## Ir<sub>6</sub>RhCr (No. 123), 193Ir Mössbauer parameters
DFT-r2SCAN results
average Mössbauer isomer shift (IS) referenced to iridium metal: 0.45 mm/s

## RhKO<sub>2</sub> (No. 166)
DFT-r2SCAN results
average net Bader charge per K atom: 0.82 e
average net Bader charge per Rh atom: 1.27 e
average net Bader charge per O atom: -1.04 e